{"compound": "Mg3Cu2Tl", "space_group": "#123", "method": "PET-OMAD-S (machine-learned potential)", "elastic constant C44 [GPa]": 17.33, "Poisson's ratio (Hill average)": 0.332, "longitudinal speed of sound in a polycrystal [km/s]": 3.549, "transverse speed of sound in a polycrystal [km/s]": 1.781, "elastic Debye temperature [K]": 227.3}
{"compound": "SrMgO4", "space_group": "#5", "method": "PBEsol+D3(BJ)", "remark": "doubtful: it includes the strain energy of another functional's geometry", "energy of formation [eV/atom]": -1.85}
{"compound": "Au3Cu", "space_group": "#65", "method": "optB88-vdW", "energy of formation [eV/atom]": 0.01, "experimental value": "Au3Cu (phase not stated): formation enthalpy -16.1 kJ/mol (298 K)"}
{"compound": "NiAs-type palladium monotelluride", "system": "biaxially strained by +0.5% in the (0001) plane", "method": "DFT (r2SCAN)", "remark": "without LO-TO splitting", "top optical phonon [cm-1]": 170}
{"compound": "rutile iridium dioxide", "system": "+3.38% shear deformation between [100] and [001]", "method": "MACE-MPA-0 (machine-learned potential)", "lowest optical phonon at the zone centre (negative if imaginary) [cm⁻¹]": 131.4}
{"compound": "ScIn6GaN8", "space_group": "#156", "method": "DFT (r2SCAN)", "remark": "without LO-TO splitting", "top optical phonon [cm-1]": 674}
{"compound": "W2Co3Al", "space_group": "#65", "system": "biaxially strained by -2.4% in the (001) plane", "method": "PET-OMat-S (machine-learned potential)", "lowest optical phonon at the zone centre (negative if imaginary) [cm⁻¹]": 55.42}
{"compound": "InGaPBi", "space_group": "#156", "method": "SevenNet-l3i5 (machine-learned potential)", "remark": "without LO-TO splitting", "top optical phonon [cm-1]": 332}
{"compound": "TiNiCoAl", "space_group": "#216", "system": "at 8 GPa", "method": "DFT (PBEsol)", "lowest optical phonon at the zone centre (negative if imaginary) [cm⁻¹]": 175.1}
{"compound": "Co4As3PSeS3", "space_group": "#146", "method": "hybrid DFT (HSE06)", "energy of formation [eV/atom]": -0.49}
{"compound": "RbNaTeCl6", "space_group": "#149", "system": "uniaxial [1-100] strain of -2.4%", "method": "PET-OMat-S (machine-learned potential)", "volume [Å³/atom]": 34.9}
{"compound": "Ba3SnTi2O9", "space_group": "#164", "method": "rigid-ion Morse (force field)", "shear modulus (Hill average) [GPa]": 88.31, "Young's modulus (Hill average) [GPa]": 223.7, "elastic constant C11 [GPa]": 296.7, "elastic constant C12 [GPa]": 101.3, "elastic constant C13 [GPa]": 80.86, "elastic constant C33 [GPa]": 317.9}
{"compound": "CoPd3Si8", "space_group": "#65", "method": "SOGGA", "volume [Å³/atom]": 14.7}
{"compound": "BaSn2Te3", "space_group": "P-3m1", "method": "revTPSS", "volume [Å³/atom]": 35.6}
{"compound": "SrPtAl2", "space_group": "R-3m", "method": "BEEF-vdW", "volume [Å³/atom]": 23.4}
{"compound": "CoPtCu", "space_group": "#44", "method": "DFT (PBEsol)", "lattice constant a [Å]": 2.664, "lattice constant b [Å]": 3.610, "lattice constant c [Å]": 7.768, "density [g/cm³]": 14.12, "mean distance to the nearest neighbour [Å]": 2.561}